In2Ga5Sb7 (P1) by r2SCAN -> a 4.420 Å, unit-cell parameter b 7.644 Å, cell length c 13.29 Å
La6IrCoPt2 (R3) by r2SCAN -> a 7.277 Å, cell length c 19.95 Å
Sc<sub>3</sub>In<sub>3</sub>TiSe<sub>8</sub> (R-3m, No. 166) by r2SCAN -> a 7.692 Å, cell length c 22.79 Å
ZrSSe (P3m1, No. 156) by r²SCAN+D3(BJ) -> a 3.728 Å, cell length c 30.06 Å